First-principles data

Gold at the cobalt position (4-fold site) in cubic Ti$_4$Co$_7$Ge$_6$ (Im$\bar{3}$m) (7.14% Au) was studied in PBE, where its net spin moment of the cell equals 1.854 μB and its largest spin moment on one atom equals 0.405 μB.
Within PBE+D4, a neutral bismuth vacancy in tetragonal Bi$_2$O$_2$Se (I4/mmm) (25-atom cell) (remark: doubtful: the moment doesn't fit the electron count, so bands are partly filled on this k-mesh) is found to have a net spin moment of the cell of 1.444 μB and a largest spin moment on one atom of 0.152 μB.
Within PBE, a neutral P vacancy in Al2PSb (R3m) (28-atom cell) (remark: doubtful) is found to have a net spin moment of the cell of 0.220 μB and a largest spin moment on one atom of 0.011 μB.
Indium at the platinum position in a sheet of PtTe$_2$ (14.3% In) was studied in PBE (remark: doubtful), where its net spin moment of the cell equals 0.228 μB and its largest spin moment on one atom equals 0.008 μB.
Within PBEsol, gallium at the silicon position in willemite-II Si$_3$N$_4$ (1 in 12) is found to have a net spin moment of the cell of 1 μB and a largest spin moment on one atom of 0.037 μB.
Within PBEsol, indium at the germanium position in tetragonal Ge$_2$SiN$_4$ (I$\bar{4}$2d) (12.5% In) is found to have a net spin moment of the cell of 1 μB and a largest spin moment on one atom of 0.101 μB.
Within PW91, Pb substituting for In (site 3 of 3) in In3GaN4 (Pm) (16.7% Pb) (remark: doubtful) is found to have a net spin moment of the cell of 0.087 μB and a largest spin moment on one atom of 0.016 μB.
Within PBE, lead at the indium position (next to 1 As and 3 P) in trigonal In$_2$AlPAs$_2$ (P3m1) (1 in 8) (remark: doubtful: the moment doesn't fit the electron count, so bands are partly filled on this k-mesh) is found to have a net spin moment of the cell of 0.666 μB and a largest spin moment on one atom of 0.074 μB.